First-principles data

| Formula | Space group | Functional | E_f [eV/atom] |
|---|---|---|---|
| Sr2InVO6 | P4/mmm | r²SCAN | -2.63 |
| Bi3 Fe1 Hf5 | P63/mcm | GGA-PBE | -0.13 |
| HfZrO4 | P21/m | SevenNet-l3i5 (machine-learned potential) | -3.40 |
| PbCdSSe | Pmm2 | GGA-PBE | -0.47 |